Compound & Symmetry & Theory & Result \\
\hline
InGa$_4$P$_5$ & Imm2 & GGA-PBE & lattice parameter a 3.953 Å; b 19.79 Å; c 5.596 Å; density ρ 4.161 g cm⁻³; avg. NN distance r$_{NN}$ 2.400 Å \\
Ni2GeSi & Pmn21 & GGA-PBE & lattice parameter a 3.391 Å; b 5.330 Å; c 5.742 Å; density ρ 6.979 g cm⁻³; avg. NN distance r$_{NN}$ 2.323 Å; smallest first-neighbour distance of germanium 2.367 Å \\